Computed values

Ag5Se2Cl [C2/m], +0.8% biaxial strain in the (001) plane by vdW-DF-C09 → hole effective mass (harmonic mean over directions) 0.757 m₀
BiNbO4 [Cmc21] by GGA-PBEsol → lowest optical phonon frequency at Γ (imaginary shown as negative) -85.13 cm^-1, average high-frequency dielectric constant 6.645, direction-averaged n(0) 2.578
YPt2Ni [P4/mmm] by BEEF-vdW → bulk elastic modulus 142 GPa
Ga3In2As3Sb2 [#160], uniaxial strain ∥ [0001]: +1.5% by optPBE-vdW → V/N 29 A^3/atom